Simulation summary

FeO (ferrous oxide) (Pm-3n); r2SCAN+U; total magnetic moment per atom: 0.00 μB per atom
Pd<sub>2</sub>NaO<sub>4</sub> (Pm); r²SCAN; total magnetic moment per atom: 0.00 μB per atom
Pd<sub>3</sub>Ru<sub>3</sub>Ta<sub>2</sub> (Pmmm); r²SCAN; total magnetic moment per atom: 0.00 μB per atom
WGd<sub>2</sub>Ba<sub>3</sub>O<sub>9</sub> (P-3m1); r2SCAN+U (remark: the magnetic order is undecided); total magnetic moment per atom: 0.93 μB per atom
TlSe-type In<sub>0.5</sub>Ga<sub>0.5</sub>Se; r2SCAN+rVV10; total magnetic moment per atom: 0.00 μB per atom
TaLi<sub>2</sub>SbO<sub>6</sub> (R3); r²SCAN; total magnetic moment per atom: 0.00 μB per atom
Ni<sub>2</sub>MgLuP<sub>2</sub> (P6<sub>3</sub>/mmc); r²SCAN; total magnetic moment per atom: 0.00 μB per atom
NiScAs (P6<sub>3</sub>mc); r²SCAN; total magnetic moment per atom: 0.00 μB per atom
Al<sub>4</sub>Cu<sub>3</sub>Rh (Im-3m); r²SCAN; total magnetic moment per atom: 0.00 μB per atom
ReVBr<sub>6</sub> (R-3); r2SCAN+U; total magnetic moment per atom: 0.00 μB per atom
Er7Ni2Te2 (Imm2); GGA-PBE (remark: 4f moments left out); total magnetic moment per atom: 0.00 μB per atom
ZnCaOTe (P6<sub>3</sub>mc); HSE; total magnetic moment per atom: 0.00 μB per atom
Co5Ru3P4 (Pm); r2SCAN+rVV10; total magnetic moment per atom: 0.49 μB per atom
ScTaCrB6 (Pmma); GGA-PBE; total magnetic moment per atom: 0.00 μB per atom
OsRu<sub>3</sub>Gd<sub>2</sub> (P6<sub>3</sub>/mmc); r²SCAN; total magnetic moment per atom: 2.06 μB per atom
MnO(OH) (manganese(III) oxyhydroxide) (Cm); LDA; total magnetic moment per atom: 0.00 μB per atom